{"formula": "MnFeCo3Ni3", "sg": "P4mm", "case": "+3.6% biaxial strain in (001), no Poisson relaxation", "xc": "SCAN", "net spin moment [μB per atom]": 1.74}